DFT results

We ran rev-vdW-DF2//r²SCAN+rVV10 on the reaction O-H* + LaCp3 → O-La(C5H5)2* + CpH (LaCp3 = tris(cyclopentadienyl)lanthanum) on amorphous HfO₂ film surface with an areal OH density of 6.7/nm² (slab cell with a surface area of 1.19 nm²) (remark: r2SCAN+rVV10 missed its lab check on barriers; one patch of a glass that a learned potential made) and found that its Ea from the adsorbed state is 0.44 eV and its saddle-point energy relative to the isolated reactants is -0.87 eV.
We ran optB88-vdW//r²SCAN+rVV10 on the reaction Mn(iPr-amd)2 → Mn(iPr-amd)* + iPr-amd* (Mn(iPr-amd)2 = bis(N,N'-diisopropylacetamidinato)manganese) on clean TiN(100) (slab cell with a surface area of 1.78 nm²) (remark: r2SCAN+rVV10 missed its lab check on barriers; from a constrained structure, not a true saddle) and found that its Ea from the adsorbed state is 0.89 eV and its saddle-point energy relative to the isolated reactants is -1.67 eV.
We ran rev-vdW-DF2//r²SCAN+rVV10 on the reaction C6H6N* + H2 → aniline + H* at a full inhibitor layer of aniline (bound by aniline → C6H6N* + H*; 1.4 per nm²) on dried amorphous SiO₂ with 1.4 × 10¹⁴ free OH/cm² and strained, exposed surface Si (slab cell with a surface area of 1.45 nm²) (remark: r2SCAN+rVV10 missed its lab check on layers' densities and losses; a higher saddle may lie on the way; a lower path may exist; one patch of a glass that a learned potential made; the slab has a lower form) and found that its Ea from the adsorbed state is 2.32 eV and its saddle-point energy relative to the isolated reactants is 2.25 eV.
When the reaction C8H10N* + H2 → PhNMe2 + H* at a full inhibitor layer of N,N-dimethylaniline (bound by PhNMe2 → C8H10N* + ½ H2; 1.9 per nm²) on clean (0001) surface of ruthenium (slab cell with a surface area of 1.57 nm²) is calculated with rev-vdW-DF2//r²SCAN+rVV10 (remark: r2SCAN+rVV10 missed its lab check on layers' densities and losses; a lower path may exist; the saddle may be that of another motion), the Ea from the adsorbed state is 0.47 eV, the saddle-point energy relative to the isolated reactants is 0.37 eV and the maximum activation energy from any minimum along the reaction path is 0.90 eV.